Calculations on trigonal NaSc2Ti4Nb4N11 [P-3m1] with r2SCAN yield a bulk modulus B of 246 GPa.